Simulation summary

formula & case & functional & remark & result \\
\hline
amorphous HfO$_{2}$ with no terminating surface groups & HfCl4 adsorbed on a full inhibitor layer of (dimethylamino)trimethylsilane (bound by SiMe3(NMe2) → SiC3H9* + C2H6N*; 0.8 per nm²), surface cell area 1.19 nm², p = 10 Pa & transition-state theory on ωB97M-V//r2SCAN+rVV10 & not checked against measurements; one patch of a glass that a learned potential made; with estimated vibrations & log10 θ$_{eq}$ of the intact molecule at 250 °C, neglecting reactions 0.0 \\
gas-phase ligand exchange Mo(CH2CHCH2)Cp(CO)2 + SiH2Cl2 → MoCpCl(CO)2 + SiH2ClCH2CHCH2 & - & transition-state theory with Eckart tunneling on ωB97M-V//ωB97X-D3(BJ) & not checked against measurements; part of the path wasn't followed, so the barrier may be higher & log10 of the reaction efficiency k/k$_{coll}$ at 100 °C in the high-pressure limit -26.5; log10 of the reaction efficiency k/k$_{coll}$ at 200 °C in the high-pressure limit -22.2; log10 of the reaction efficiency k/k$_{coll}$ at 300 °C in the high-pressure limit -19.4; log10 of the reaction efficiency k/k$_{coll}$ at 400 °C in the high-pressure limit -17.4 \\